crystal, space group, theory, Voigt–Reuss–Hill shear modulus [GPa], Young's modulus E in the Hill approximation [GPa], ω_max(Γ) of the simulation cell [cm⁻¹], ΔE_mix vs. P2/c TiCl4 and P2/c TiBr4 [meV/atom], ν_VRH
ordered TiBr1.5Cl2.5, "P1, triclinic", PBE+D3(BJ), 6.87, 17.51, 428.0, 2.188, 0.274